formula, case, functional, remark, result
elementary step Al(CH3CH(CH2)CH3)2* + ZrCl4* → Al(CH3CH(CH2)CH3)2Cl* + ZrCl3* over the Al-terminated D023 ZrAl3(110) slab, -, harmonic transition-state theory on r²SCAN+rVV10//rev-vdW-DF2, the same calculation in rev-vdW-DF2 missed its lab check on barriers; further bonds break past the saddle, "200 °C forward rate constant per site at unit coverages, log10(k/s⁻¹) 0.7; 300 °C forward rate constant per site at unit coverages, log10(k/s⁻¹) 2.8; 400 °C forward rate constant per site at unit coverages, log10(k/s⁻¹) 4.3; base-10 logarithm of the per-site reverse rate constant in s⁻¹ at 300 °C and unit coverages 8.2"
the reaction Si(CH3)2* → SiCH3* + CH3* on Al/Cu-terminated η2-CuAl(001) (axes b < c < a), -, harmonic transition-state theory on RPBE//rev-vdW-DF2, -, log₁₀ of the forward rate constant kf (s⁻¹) at 200 °C 3.0; log₁₀ of the forward rate constant kf (s⁻¹) at 300 °C 4.7; log₁₀ of the forward rate constant kf (s⁻¹) at 400 °C 5.9; base-10 logarithm of the per-site reverse rate constant in s⁻¹ at 300 °C and unit coverages 0.4
conversion of adsorbed Rh(acac)(CO)2 into Rh(CH3C(O)CHC(CH2)O)(CO)2* and H* on Rh(111) pre-covered with 7.6 CO species nm⁻², "1.57 nm² cell, acac: acetylacetonate", harmonic transition-state theory on r²SCAN+rVV10//rev-vdW-DF2, "the same calculation in rev-vdW-DF2 missed its lab check on clean surfaces' barriers; the barrier may be far too high, as the path may not begin at the reactant's lowest pose; the slab's lower magnetic state isn't used; may be too fast, as any rise to the separated fragments isn't counted", "log₁₀ of the forward rate constant kf (s⁻¹) at 200 °C 5.8; log₁₀ of the forward rate constant kf (s⁻¹) at 300 °C 6.7; log₁₀ of the forward rate constant kf (s⁻¹) at 400 °C 7.3; log10(reaction probability per collision from the gas) at 300 °C, site blocking by the layer ignored 0.0"
reaction Ru(C2H5)Cp(CO)2* → Ru(C2H5)Cp(CO)* + CO* on Ru(10-15) precovered with 4.1 C2H5 per nm², surface cell area 1.69 nm², harmonic transition-state theory on r²SCAN+rVV10//rev-vdW-DF2, "the same calculation in rev-vdW-DF2 missed its lab check on clean surfaces' barriers; may be too fast, as any rise to the separated fragments isn't counted", log₁₀ of the forward rate constant kf (s⁻¹) at 200 °C 10.9; log₁₀ of the forward rate constant kf (s⁻¹) at 300 °C 11.3; log₁₀ of the forward rate constant kf (s⁻¹) at 400 °C 11.6
SiH3Br* → SiH3* + Br* on the Mo/Si-terminated (110) surface of tetragonal MoSi2, -, harmonic transition-state theory on RPBE//rev-vdW-DF2, it probably has a faster way to split, log₁₀ of the forward rate constant kf (s⁻¹) at 200 °C 11.4; log₁₀ of the forward rate constant kf (s⁻¹) at 300 °C 11.6; log₁₀ of the forward rate constant kf (s⁻¹) at 400 °C 11.8; base-10 logarithm of the per-site reverse rate constant in s⁻¹ at 300 °C and unit coverages 9.9; log₁₀ of the surface reaction probability per collision from the gas phase at 300 °C 0.0
reaction Co(iPr-dad)2* → Co(CH3CH(CH3)NCHCNCH(CH3)CH3)(iPr-dad)* + H* on Si-terminated CoSi2(111) precovered with 6.1 Co per nm², "1.49 nm² cell, iPr-dad: 1,4-diisopropyl-1,4-diazabutadiene", harmonic transition-state theory on optB88-vdW//rev-vdW-DF2, "the same calculation in rev-vdW-DF2 missed its lab check on clean surfaces' barriers; may be too fast, as any rise to the separated fragments isn't counted", log₁₀ of the forward rate constant kf (s⁻¹) at 200 °C 12.8; log₁₀ of the forward rate constant kf (s⁻¹) at 300 °C 12.9; log₁₀ of the forward rate constant kf (s⁻¹) at 400 °C 12.9; log₁₀ of the surface reaction probability per collision from the gas phase at 300 °C 0.0
dissociation of adsorbed Si2Cl6 into 2 adsorbed SiCl3 on the Si-terminated NbSi2(10-12) surface precovered with 5.2 I per nm², surface cell area 1.53 nm², harmonic transition-state theory on rev-vdW-DF2, "this method missed its lab check on clean surfaces' barriers; only an estimate, as no saddle converged; may be too fast, as any rise to the separated fragments isn't counted", "log₁₀ of the forward rate constant kf (s⁻¹) at 200 °C -6.0; log₁₀ of the forward rate constant kf (s⁻¹) at 300 °C -2.9; log₁₀ of the forward rate constant kf (s⁻¹) at 400 °C -0.6; log10(reaction probability per collision from the gas) at 300 °C, site blocking by the layer ignored -15.1"
surface step Ir(acac)3* → Ir(CH3C(O)CC(CH3)O)(acac)2* + H* on a slab of Ir(211) carrying 5.5 preadsorbed O atoms per nm², "1.82 nm² cell, acac: acetylacetonate", harmonic transition-state theory on rev-vdW-DF2, "this method missed its lab check on clean surfaces' barriers; the layer rearranges into a higher form than its reference, and a lower one may exist; the search may have missed a lower arrangement of the layer; may be too fast, as any rise to the separated fragments isn't counted", log₁₀ of the forward rate constant kf (s⁻¹) at 200 °C 2.4; log₁₀ of the forward rate constant kf (s⁻¹) at 300 °C 4.3; log₁₀ of the forward rate constant kf (s⁻¹) at 400 °C 5.7
SiFCH3* dissociation into CH3* and SiF* on the Si/Ti-terminated Ti5Si3(0001) surface, -, harmonic transition-state theory on RPBE//rev-vdW-DF2, the program warned about an electronic state, log₁₀ of the forward rate constant kf (s⁻¹) at 200 °C -1.3; log₁₀ of the forward rate constant kf (s⁻¹) at 300 °C 1.5; log₁₀ of the forward rate constant kf (s⁻¹) at 400 °C 3.4; base-10 logarithm of the per-site reverse rate constant in s⁻¹ at 300 °C and unit coverages -0.1
SiBr2I* → SiBr2* + I* on the Si-terminated Mo5Si3(110) surface, -, harmonic transition-state theory on r²SCAN+rVV10//rev-vdW-DF2, the same calculation in rev-vdW-DF2 missed its lab check on barriers; further bonds break past the saddle, log₁₀ of the forward rate constant kf (s⁻¹) at 200 °C 10.8; log₁₀ of the forward rate constant kf (s⁻¹) at 300 °C 11.1; log₁₀ of the forward rate constant kf (s⁻¹) at 400 °C 11.3; base-10 logarithm of the per-site reverse rate constant in s⁻¹ at 300 °C and unit coverages -0.1
Hf(NH)F4* dissociation into HfF4* and NH* on the Hf/N-terminated HfN(100) surface, -, harmonic transition-state theory on RPBE//rev-vdW-DF2, -, log₁₀ of the forward rate constant kf (s⁻¹) at 200 °C -12.7; log₁₀ of the forward rate constant kf (s⁻¹) at 300 °C -8.3; log₁₀ of the forward rate constant kf (s⁻¹) at 400 °C -5.1; base-10 logarithm of the per-site reverse rate constant in s⁻¹ at 300 °C and unit coverages 6.7
PF* dissociation to F* and P* on the Al-terminated Ni2Al3(10-11) surface, -, harmonic transition-state theory on RPBE//rev-vdW-DF2, -, log₁₀ of the forward rate constant kf (s⁻¹) at 200 °C 7.9; log₁₀ of the forward rate constant kf (s⁻¹) at 300 °C 8.7; log₁₀ of the forward rate constant kf (s⁻¹) at 400 °C 9.3; base-10 logarithm of the per-site reverse rate constant in s⁻¹ at 300 °C and unit coverages -10.0
SiH3Cl* → SiH3* + Cl* on Ru/Si-terminated CsCl-type RuSi(110) with 7.2 Cl/nm² preadsorbed, surface cell area 0.97 nm², harmonic transition-state theory on RPBE//rev-vdW-DF2, "the layer rearranges into a higher form than its reference, and a lower one may exist; the saddle has no imaginary mode on a rigid slab; the surface itself rearranges; the reactant is unbound in this method, so this means little", log₁₀ of the forward rate constant kf (s⁻¹) at 200 °C 0.6; log₁₀ of the forward rate constant kf (s⁻¹) at 300 °C 2.7; log₁₀ of the forward rate constant kf (s⁻¹) at 400 °C 4.2
the reaction Al(CH3CH(CH2)CH3)2(EtCp)* → Al(CH3CH(CH2)CH3)(EtCp)* + CH3CH(CH2)CH3* on Al-terminated NiAl(100), -, harmonic transition-state theory on r²SCAN+rVV10//rev-vdW-DF2, "the same calculation in rev-vdW-DF2 missed its lab check on barriers; a bond is so stretched that an adsorbate may be little more than its pieces; an adsorbate's ring lies on the surface, and has nearly left its metal; no saddle was found on the path", log₁₀ of the forward rate constant kf (s⁻¹) at 200 °C 12.7; log₁₀ of the forward rate constant kf (s⁻¹) at 300 °C 12.9; log₁₀ of the forward rate constant kf (s⁻¹) at 400 °C 13.0
reaction Mo(CH2CHCH2)Cp(CO)2* → Mo(cyclo[CCHCHCHCH])(CH2CHCH2)(CO)2* + H* on Mo(110) precovered with 9.1 NH per nm², surface cell area 1.75 nm², harmonic transition-state theory on r²SCAN+rVV10//rev-vdW-DF2, "the same calculation in rev-vdW-DF2 missed its lab check on clean surfaces' barriers; the layer has a lower arrangement that the search missed; the barrier may be too high, as the path starts above the reactants' lowest state; the layer rearranges into a higher form than its reference, and a lower one may exist; may be too fast, as any rise to the separated fragments isn't counted", "log₁₀ of the forward rate constant kf (s⁻¹) at 200 °C -12.9; log₁₀ of the forward rate constant kf (s⁻¹) at 300 °C -8.3; log₁₀ of the forward rate constant kf (s⁻¹) at 400 °C -5.1; log10(reaction probability per collision from the gas) at 300 °C, site blocking by the layer ignored 0.0"
bond scission in Ta(CH3)3(NH3)Cl2* to give Ta(CH3)3Cl2* and NH3* on the N-terminated ε-TaN(10-11) slab, -, harmonic transition-state theory on RPBE//rev-vdW-DF2, -, log₁₀ of the forward rate constant kf (s⁻¹) at 200 °C 12.1; log₁₀ of the forward rate constant kf (s⁻¹) at 300 °C 12.6; log₁₀ of the forward rate constant kf (s⁻¹) at 400 °C 13.0; base-10 logarithm of the per-site reverse rate constant in s⁻¹ at 300 °C and unit coverages 0.2
H loss from AlH(CH3)2* to give Al(CH3)2* and H* on the Al-terminated (100) facet of RuAl already carrying 14.9 Al adatoms per nm², surface cell area 1.07 nm², harmonic transition-state theory on RPBE//rev-vdW-DF2, "the barrier may be too high, as the path starts above the reactants' lowest state; the layer is metastable", log₁₀ of the forward rate constant kf (s⁻¹) at 200 °C 6.8; log₁₀ of the forward rate constant kf (s⁻¹) at 300 °C 7.8; log₁₀ of the forward rate constant kf (s⁻¹) at 400 °C 8.5; base-10 logarithm of the per-site reverse rate constant in s⁻¹ at 300 °C and unit coverages 8.4; log₁₀ of the surface reaction probability per collision from the gas phase at 300 °C -1.6
"splitting of an acac ligand from adsorbed Cu(acac)2, giving adsorbed Cu(acac) and co-adsorbed acac, on the Al-terminated (001) surface of θ-CuAl2 precovered with 2.7 CH3CH(CH2)CH3 per square nanometre", "1.83 nm² cell, acac: acetylacetonate", harmonic transition-state theory on r²SCAN+rVV10//rev-vdW-DF2, "the same calculation in rev-vdW-DF2 missed its lab check on clean surfaces' barriers; the surface itself rearranges; the layer rearranges into a higher form than its reference, and a lower one may exist; it may split as it lands; the search may have missed a lower arrangement of the layer; may be too fast, as any rise to the separated fragments isn't counted", log₁₀ of the forward rate constant kf (s⁻¹) at 200 °C 7.7; log₁₀ of the forward rate constant kf (s⁻¹) at 300 °C 8.6; log₁₀ of the forward rate constant kf (s⁻¹) at 400 °C 9.2
the reaction SiIOC(CH3)(CHC(CH3)(O))* → SiOC(CH3)(CHC(CH3)(O))* + I* on Ni/Si-terminated NiSi(010) (axes b < a < c), -, harmonic transition-state theory on r²SCAN+rVV10//rev-vdW-DF2, the same calculation in rev-vdW-DF2 missed its lab check on barriers; the saddle has no imaginary mode on a rigid slab, log₁₀ of the forward rate constant kf (s⁻¹) at 200 °C 4.6; log₁₀ of the forward rate constant kf (s⁻¹) at 300 °C 6.1; log₁₀ of the forward rate constant kf (s⁻¹) at 400 °C 7.2; base-10 logarithm of the per-site reverse rate constant in s⁻¹ at 300 °C and unit coverages 6.0
the reaction CHCCHCHCHC* → CCHCHCHC* + CH* on Pt(111), -, harmonic transition-state theory on rev-vdW-DF2, this method missed its lab check on barriers, log₁₀ of the forward rate constant kf (s⁻¹) at 200 °C 1.9; log₁₀ of the forward rate constant kf (s⁻¹) at 300 °C 3.9; log₁₀ of the forward rate constant kf (s⁻¹) at 400 °C 5.3; base-10 logarithm of the per-site reverse rate constant in s⁻¹ at 300 °C and unit coverages -1.3
the reaction BH2OC(CH3)(CHC(CH3)(O))* → acac* + BH2* on Co(0001), acac: acetylacetonate, harmonic transition-state theory on r²SCAN+rVV10//rev-vdW-DF2, "the same calculation in rev-vdW-DF2 missed its lab check on barriers; a lower, chelated state may have been missed", log₁₀ of the forward rate constant kf (s⁻¹) at 200 °C 4.1; log₁₀ of the forward rate constant kf (s⁻¹) at 300 °C 5.7; log₁₀ of the forward rate constant kf (s⁻¹) at 400 °C 6.9
the reaction SiCl2OCH(CH3)2* → SiClOCH(CH3)2* + Cl* on Si/Ti-terminated C54-TiSi2(131) (axes a < b < c), -, harmonic transition-state theory on optB88-vdW//rev-vdW-DF2, the same calculation in rev-vdW-DF2 missed its lab check on barriers, log₁₀ of the forward rate constant kf (s⁻¹) at 200 °C 12.6; log₁₀ of the forward rate constant kf (s⁻¹) at 300 °C 12.6; log₁₀ of the forward rate constant kf (s⁻¹) at 400 °C 12.6; base-10 logarithm of the per-site reverse rate constant in s⁻¹ at 300 °C and unit coverages 4.8
SiH3–H bond-breaking step SiH4* → SiH3* + H* on Si-terminated TaSi2(10-12) with 3.9 N(CH3)2 nm⁻² preadsorbed, surface cell area 1.53 nm², harmonic transition-state theory on RPBE//rev-vdW-DF2, "the layer rearranges into a higher form than its reference, and a lower one may exist; the reactant is unbound in this method, so this means little", log₁₀ of the forward rate constant kf (s⁻¹) at 200 °C 12.9; log₁₀ of the forward rate constant kf (s⁻¹) at 300 °C 12.9; log₁₀ of the forward rate constant kf (s⁻¹) at 400 °C 13.0
reaction Pt(CH3)3(Cp)* → Pt(CH3)2(Cp)* + CH3* on Si-terminated PtSi(011) (axes b < a < c) precovered with 3.8 CH3 per nm², surface cell area 1.58 nm², harmonic transition-state theory on optB88-vdW//rev-vdW-DF2, "the same calculation in rev-vdW-DF2 missed its lab check on clean surfaces' barriers; the saddle is mainly another motion than the bond's breaking; may be too fast, as any rise to the separated fragments isn't counted", "log₁₀ of the forward rate constant kf (s⁻¹) at 200 °C 4.4; log₁₀ of the forward rate constant kf (s⁻¹) at 300 °C 5.9; log₁₀ of the forward rate constant kf (s⁻¹) at 400 °C 7.0; log10(reaction probability per collision from the gas) at 300 °C, site blocking by the layer ignored 0.0"